First-principles data

Calculations on full-Heusler FeCo<sub>2</sub>Ga (+1.6% isotropic strain within the (001) plane) with HSE yield a magnetic moment of 1.54 Bohr magnetons per atom. Experimentally, unstrained FeCo2Ga (Fm-3m) has a saturation moment per atom of 1.29 μB. With GGA-PBEsol, we obtain for Zr2Co2Au [Immm] a longitudinal sound speed in the polycrystalline material of 4.686 km/s, a shear sound speed (polycrystalline) of 2.086 km/s and a Debye temperature from elastic wave velocities of 278.5 K. With PBEsol+D3(BJ), we obtain for GaAl<sub>2</sub>BP<sub>4</sub> [Pmm2] (at 4.5 GPa) an atomic volume of 16.9 Å3/atom. With r²SCAN, we obtain for CdZnTe2 [Pmc21] (+3% shear strain between [100] and [001]) a calculated minimum direct band gap of 1.372 eV. With HISS, we obtain for MgCdZnO<sub>3</sub> [P-3m1] a minimum optical phonon frequency ω<sub>min</sub> at the Γ point (imaginary modes negative) of 62.29 cm-1. With DFT-LDA, we obtain for germanium diphosphide [Pa-3] an electronic DOS in a window of about ±0.4 eV centered on the Fermi energy of 0.261 states/eV per atom. With TPSS, we obtain for PbCd2SeS2 [Cm] (remark: doubtful: it includes the strain energy of another functional's geometry) an E<sub>form</sub> of -0.50 eV atom⁻¹. Calculations on Ti2CSi [P63/mmc] (+1% biaxial strain in the (0001) plane) with HISS yield a calculated bandgap of 0.00 eV. Calculations on SrCu<sub>2</sub>SiSe<sub>2</sub>Te<sub>2</sub> [C2] (using the BaCu<sub>2</sub>SiSe<sub>2</sub>Te<sub>2</sub> cell parameters) with HSE (remark: without LO-TO splitting) yield a top zone-centre optical mode of 406 cm-1. With HSE, we obtain for LaFeGe<sub>3</sub> [I4mm] (-1.5% isotropic strain within the (001) plane) an electronic DOS in a window of about ±0.2 eV centered on the Fermi energy of 0.316 states/eV per atom, an E<sub>strain</sub> of 5.452 meV/atom and an average in-plane stress (tensile positive) of -3.252 GPa. With HSEsol, we obtain for EuZn3In [I4mm] a magnetic moment of 1.44 Bohr magnetons per atom. With GGA-PBEsol, we obtain for Au<sub>4</sub>Ge<sub>4</sub>Bi<sub>3</sub>Sb [P3m1] an elastic modulus C<sub>33</sub> of 86.29 GPa, an elastic modulus C<sub>44</sub> of 32.80 GPa, a maximum zone-centre vibrational frequency of the computational cell of 159.9 cm-1, a Poisson's ratio ν<sub>H</sub> in the Hill approximation of 0.399, a longitudinal sound speed in the polycrystalline material of 2.773 km/s and a shear sound speed (polycrystalline) of 1.139 km/s. With r²SCAN-L, we obtain for LaScS2 [P4/mmm] an atomic volume of 22.1 Å3/atom. Calculations on CsRbAgSb [P2<sub>1</sub>/m] with r²SCAN+rVV10 yield an orientationally averaged effective hole mass (harmonic average) of 1.743 m_0. Calculations on TiRhCuSi<sub>2</sub> [I-4m2] (using the ZrRhCuSi<sub>2</sub> cell parameters) with r²SCAN yield a mean nearest-neighbour (NN) spacing of 2.444 angstrom and a mean distance between the titanium site and the 16 closest atoms of 3.051 angstrom. Calculations on InGaBP<sub>3</sub> [P6<sub>3</sub>mc] with GGA-PBEsol (remark: without LO-TO splitting) yield a top zone-centre optical mode of 679 cm-1. Calculations on NaAgCdSiTe<sub>4</sub> [I-4] with DFT-LDA yield an orientationally averaged effective hole mass (harmonic average) of 0.467 m_0. With AM05, we obtain for Sr2SbCl [R-3m] a calculated bandgap of 1.28 eV. Calculations on W<sub>3</sub>Se<sub>2</sub>Te<sub>4</sub> [P-6m2] (uniaxially strained by -1.6% along [0001]) with r²SCAN+rVV10 yield an a of 3.455 angstrom, a lattice constant c of 21.19 angstrom, a density ρ of 9.248 g cm⁻³, a mean nearest-neighbour (NN) spacing of 2.660 angstrom, a min. Te–1NN distance of 2.707 angstrom and a longest center-to-vertex distance in the Te coordination polyhedron of 2.707 angstrom. With r²SCAN, we obtain for orthorhombic LaYO3 [Pnma] (remark: without LO-TO splitting) a top zone-centre optical mode of 608 cm-1. Calculations on CuAgB<sub>2</sub>S<sub>4</sub> [I-4] (+2.4% biaxial strain parallel to (100), zero out-of-plane strain) with r²SCAN yield a minimum optical phonon frequency ω<sub>min</sub> at the Γ point (imaginary modes negative) of 63.36 cm-1. With MACE-MPA-0 (machine-learned potential), we obtain for Ir<sub>2</sub>RhAl<sub>3</sub> [Cmmm] (+2% biaxial strain parallel to (001), zero out-of-plane strain) an E<sub>strain</sub> of 16.36 meV/atom and an average in-plane stress (tensile positive) of 9.021 GPa. Calculations on BaSb<sub>2</sub>Al<sub>2</sub>O<sub>7</sub> [R32] with TPSSh yield a calculated minimum direct band gap of 4.420 eV. Calculations on Sn2MoSiO6 [R3] with rVV10 yield a minimum optical phonon frequency ω<sub>min</sub> at the Γ point (imaginary modes negative) of 103.1 cm-1.